Computed values

Task: estimate the r²SCAN result for Fe2Ni3 [R-3m].
Answer: on-site magnetic moment m_Fe 2.91 μB